Y2PtPd5 (No. 55), point defect Pt_Y⁰, 32-site supercell, all Δμ = 0 relative to the elemental phases by DFT (r2SCAN) (remark: doubtful: it includes the strain energy of another functional's geometry) → formation energy E_f 3.57 eV
WVS3Se (P3m1), neutral Se interstitial, 36-atom cell, from the pure elements by vdW-DF-cx (remark: doubtful: it includes the strain energy of another functional's geometry) → formation energy E_f 1.58 eV
Mg3Y3IrCuZn (No. 143), point defect Mg_Y⁰, 27-site supercell, all Δμ = 0 relative to the elemental phases by hybrid DFT (HSE06) (remark: doubtful: it includes the strain energy of another functional's geometry) → formation energy E_f 0.93 eV
La5Ru3Al2 (No. 199), point defect Al_i⁰, 40-site supercell, all Δμ = 0 relative to the elemental phases by r²SCAN+D3(BJ) (remark: doubtful) → formation energy E_f 1.78 eV
La2Pd4Ga3Si (No. 21), point defect Si_Ga⁰ (4-fold site), 30-site supercell, all Δμ = 0 relative to the elemental phases by rev-vdW-DF2 (remark: doubtful: it includes the strain energy of another functional's geometry) → formation energy E_f -0.06 eV
ordered In1.5Al0.5O3 (No. 187), point defect Al_In⁰ (5-fold site), 30-site supercell, all Δμ = 0 relative to the elemental phases by DFT (PBEsol) → formation energy E_f -4.44 eV
MnCoGe (No. 157), point defect V_Ge⁰ (next to 6 Co and 3 Mn), 27-site supercell, all Δμ = 0 relative to the elemental phases by MACE-MPA-0 (machine-learned potential) → formation energy E_f 2.18 eV
HfTi2GeO8 (No. 6), point defect Hf_Ti⁰ (site 2 of 2), 24-site supercell, all Δμ = 0 relative to the elemental phases by MACE-MPA-0 (machine-learned potential) (remark: doubtful) → formation energy E_f -1.09 eV
ordered Ba0.5Ca0.5SnO3 (No. 31), point defect Ca_Ba⁰, 40-site supercell, all Δμ = 0 relative to the elemental phases by hybrid DFT (HSE06) → formation energy E_f -0.17 eV
Ba3Zr2TaO9 (No. 164), point defect Zr_Ba⁰ (site 2 of 2), 30-site supercell, all Δμ = 0 relative to the elemental phases by hybrid DFT (HSE06) (remark: doubtful: it includes the strain energy of another functional's geometry) → formation energy E_f 3.94 eV
Cs2NaVF6 (No. 166), point defect v_Cs⁰ (site 1 of 2), 40-site supercell, all Δμ = 0 relative to the elemental phases by DFT (PBEsol) → formation energy E_f 2.49 eV
Sc2FeAl4Si2 (No. 139), point defect V_Sc⁰, 36-site supercell, all Δμ = 0 relative to the elemental phases by MACE-MPA-0 (machine-learned potential) → formation energy E_f 3.25 eV